We ran DD-RSH-CAM on a nitrogen interstitial defect (N_i) in hexagonal La2O3 (P-3m1, #164) (remark: the guest may have taken a host atom's site) and found that its distance from the N atom to its nearest neighbour, La (charge -3) is 2.66 Å.
We ran LAK on r²SCAN geometries on an O atom (bonded to 3 In; 2.89 Å from the defect) at an O vacancy (charge +2; the missing O was bonded to 4 In; nearest metals In at 2.3 Å, In at 2.3 Å, In at 2.5 Å, In at 2.6 Å and Ga at 3.7 Å) in amorphous In-Ga-Zn-O (In:Ga:Zn = 4:1:1) (remark: such values missed their lab check; a learned potential made the glass) and found that its quadrupole coupling C_Q of ¹⁷O is 4.90 MHz.
When the dissociation of SiH3Cl* into SiH3* and Cl* on Si-terminated hexagonal MoSi2(10-11) is calculated with harmonic transition-state theory on r²SCAN+rVV10//rev-vdW-DF2 (remark: the same calculation in rev-vdW-DF2 missed its lab check on barriers; the saddle is mainly another motion than the bond's breaking; further bonds break past the saddle), the log10 of the forward rate constant in s⁻¹ (200 °C) is 9.6, the log10 of the forward rate constant in s⁻¹ (300 °C) is 9.9, the log10 of the forward rate constant in s⁻¹ (400 °C) is 10.2, the log10 of the backward rate constant in s⁻¹ (300 °C, per site at unit coverages) is 0.4 and the log10 of the reaction probability per collision from the gas (300 °C) is -2.3.
We ran DD-r²SCAN on Li on Hf's site in monoclinic HfO2 (P21/c) (net spin 0 μB at charge -1 and 1 μB at charge -2, in a metastable form at charge -2) (remark: one charge is never the lowest (negative U)) and found that its mass-weighted displacement ΔQ between the charge states (-1/-2) is 6.81 amu^½ Å and its largest displacement of an atom between the charge states (-1/-2) is 0.85 Å.
We ran scalar-relativistic MP2 on an isolated neutral Kr–Rb atom pair (lowest electronic state found, head-on collision, by centre-of-mass energy) (remark: not checked against measurements) and found that its distance of closest approach (at 1000 eV) is 0.627 Å and its distance of closest approach (at 3000 eV) is 0.443 Å.
When atomic O on the stepped Ir(211) surface (the most weakly bound atom of an adsorbed layer of 9.6 O atoms/nm² (7 per cell), with the others left on the surface, most stable site) is calculated with rev-vdW-DF2, the vibrational frequency of O in the fixed host (lowest of three modes) is 218 cm⁻¹, the vibrational frequency of O in the fixed host (middle of three modes) is 387 cm⁻¹ and the vibrational frequency of O in the fixed host (highest of three modes) is 542 cm⁻¹.
When the gas-phase dissociation AlMe(OMe)2⁺ → Al(OMe)2⁺ + CH3 is calculated with ωB97M-V//ωB97X-D3(BJ) (remark: not checked against measurements), the dissociation energy at 0 K is 0.95 eV.
When tantalum-doped 2H-MoSe2 (P63/mmc) at a doping level of 3.2×10²⁰ atoms/cm³ (2% Mo-site substitution) (bulk layered crystal, periodic array of neutral dopants, at the undoped r2SCAN+rVV10 lattice, no spin-orbit coupling) is calculated with TASK on r²SCAN+rVV10 geometries (remark: the same calculation in HSE06 missed its lab check), the optical effective mass of the holes is 0.947 m_e and the unscreened plasma energy is 0.686 eV.